Simulation summary

Formula, System, Functional, Remark, ¹¹⁵In C_Q [MHz]
low-density amorphous InGaZnO4 (5.53 g/cm³), "In atom (bonded to 5 O at 2.06 to 2.24 Å), quenched, defect-free, sample ID 6", HSE06 on r²SCAN geometries, "such values missed their lab check, which had only other elements; a learned potential made the glass", 189